{"compound": "pristine Mo(100) after an uptake of 2.5 F atoms nm⁻²", "system": "recoil ejection of F from the surface, T = 0 K, cell area A = 0.79 nm², outward recoil ⊥ surface, outermost F bound to 2 substrate Mo atoms", "method": "r²SCAN molecular dynamics", "remark": "not checked against measurements", "outward kinetic energy left to the F once it has escaped (estimated after a recoil of 8.13 eV) [eV]": 2.45}